Calculated properties

According to PET-OMAD-S (machine-learned potential), the (010) surface of HfTiMo2C4 in C2/m (6.2 Å film) has a surface energy of 3.09 J/m2.
At the SevenNet-l3i5 (machine-learned potential) level, the Al3P2As(11-20) surface in P3m1, No. 156 (slab thickness = 7.8 Å) shows a surface energy of 0.81 J/m2.
At the MACE-MPA-0 (machine-learned potential) level, N-site C (C_N) (site 4 of 6) in ordered Sc0.5In0.5N in P3m1, No. 156 (site fraction 1/18) shows a substitution energy of 2.40 eV.
According to DFT (PBEsol), the Ba2CaF6(11-20) surface in P-3m1, No. 164 (slab thickness = 6.3 Å) has an ionization potential of 6.26 eV.
According to DFT-LDA, the Mg2CeLa(110) surface in Fm-3m, No. 225 (slab thickness = 5.4 Å) has a work function of 3.59 eV.
According to PET-OMat-S (machine-learned potential), a neutral vacancy on the W sublattice (V_W) in WGeSi in I4mm, No. 107 (27 atoms per supercell, pure elements as reference) has a formation energy of 2.41 eV.
According to AM05, Tl2ZnICl3 in P21, No. 4 has a formation energy of -1.12 eV/atom.
According to DFT (r2SCAN), the Sn2Si3C4Ge(11-20) surface in R3m, No. 160 (slab thickness = 3.4 Å) has an ionization potential of 4.88 eV.